Simulation summary

1. rock-salt HfC [Fm-3m]: PBEsol lattice parameter a 4.605 Å, mass per unit volume 12.96 g/cc, average nearest-neighbor distance 2.303 Å, mean interatomic distance between hafnium and its 6 nearest neighbouring atoms 2.303 Å [expt.: a = 4.63 Å (fcc, pyrolytic deposit), density = 12.76 g/cm³ (cubic, theoretical density)]
2. MoSTe [Cm]: r2SCAN+D3(BJ) lattice parameter a 27.59 Å, lattice constant b 3.344 Å, c lattice constant 5.769 Å, conventional-cell β 101.4 deg
3. C15 Co2Nb, Ti replacing Nb, site fraction 1/8: PBE lattice parameter a 6.722 Å, mean dopant-site bond length (CN = 16) 2.809 Å, lattice volume change on a per-atom basis -0.378 %
4. InGa3Al2Sb6 [P3m1], Cd substituting for Ga (site 3 of 3), 1 in 9: PBEsol lattice parameter a 4.393 Å, c lattice constant 21.52 Å, mean dopant-site bond length (CN = 4) 2.755 Å, lattice volume change on a per-atom basis 0.356 %